Computed values

Calculations on Ba₂CaTaSe₆ [C2/m] with OFR2 (remark: doubtful: it includes the strain energy of another functional's geometry) yield an enthalpy of formation of -1.50 eV per atom.
Calculations on V₅Mn₆Si [Cmmm] with r2SCAN (remark: doubtful) yield an enthalpy of formation of -0.30 eV per atom.